Simulation summary

[PET-OMat-S (machine-learned potential)] LaLu3Co4Si4 (No. 107): K0 = 84 GPa
[LAK] ZnSnSb2 (No. 122) (remark: doubtful: it includes the strain energy of another functional's geometry): formation energy = -0.1 eV per atom
[PET-MAD-S 1.6 (machine-learned potential)] Cd2HgZnSe3S (No. 25), -1.2% isotropic strain within the (001) plane: ΔE vs. the undeformed cell = 1.218 meV per atom, average of the two in-plane principal stresses (tension taken as positive) = -0.627 GPa
[vdW-DF2] YAu2In (No. 225), in the ZrAu2In lattice: min. optical phonon freq. at Γ (imag. as negative) = 78.86 cm⁻¹
[MACE-MPA-0 (machine-learned potential)] MnGa2Sn6 (No. 189) (remark: not the ground state): formation energy = 0.1 eV per atom
[PBEsol] YGe2TaO8 (No. 82): mean atomic volume = 11 Å³ per atom
[TASK] InGa3AlN5 (No. 160), +1.6% isotropic strain within the (0001) plane: calculated Eg^dir = 1.728 eV
[PBEsol] BaPdGa3 (I4mm): elastic stiffness c33 = 104.8 GPa, elastic stiffness c44 = 36.85 GPa, direction-averaged Drude plasma frequency = 5.185 eV, Drude plasma frequency for light polarized in the basal plane = 5.578 eV, Drude plasma frequency for light polarized along c = 4.292 eV, direction-averaged ρλ = 12.97 10⁻¹⁶ Ω m²
[LDA] Rb2CN2 (No. 12): average electron effective mass = 0.61 m_0
[r2SCAN] MgLuNO (No. 123): directional harmonic mean hole mass ⟨1/mh*⟩⁻¹ = 0.304 m_0
[HSE06] Li2PdIn (No. 216): N(E) within ~0.2 eV of EF = 0.317 states/eV per atom, average Fermi velocity = 10.59 10⁵ m/s
[MACE-MPA-0 (machine-learned potential)] Ca2ZnSnN (P4/mmm): elastic stiffness c44 = 45.30 GPa, Poisson's ratio νH in the Hill approximation = 0.216, polycrystalline P-wave velocity = 5.122 km/s, speed of sound (shear waves, polycrystal) = 3.083 km/s, Debye temperature (elastic) = 367.9 K